DFT results

stannite Cu2HgGeS4 (space group I-42m); HISS; calculated widest gap near the Fermi level: 1.783 eV; calculated gap between filled and empty levels: 1.783 eV [measured: Cu2HgGeS4 (high-temperature orthorhombic, Pmn21): band gap 1.6 eV]
InLaF6 (space group Fm-3m), neutral La interstitial, 32-atom cell; r²SCAN+D3(BJ) (remark: doubtful: the moment doesn't fit the electron count, so bands are partly filled on this k-mesh); net spin moment of the cell: 2.59 μB; largest spin moment on one atom: 0.147 μB